Computed values

| crystal | functional | remark | electronic reaction energy ΔE_r [eV] | Gibbs free energy change at 200 °C for gaseous reactants and products each at 1 bar [eV] | Gibbs free energy change at 300 °C for gaseous reactants and products each at 1 bar [eV] | Gibbs free energy change at 400 °C for gaseous reactants and products each at 1 bar [eV] |
|---|---|---|---|---|---|---|
| reaction MoO2Cl2(g) + 3 SiH4(g) → Mo(s) + SiCl2(g) + 2 SiO(g) + 6 H2(g) | rev-vdW-DF2 | this method missed its lab check, putting depositions too far uphill | 2.92 | -0.35 | -0.97 | -1.60 |
| reaction Ru(PF3)5(g) + 15/2 CH3OH(g) → Ru(s) + 15/2 CO(g) + 5 PH3(g) + 15 HF(g) | RPBE//rev-vdW-DF2 | this method missed its lab check, putting depositions too far uphill | 17.40 | 1.78 | -0.98 | -3.75 |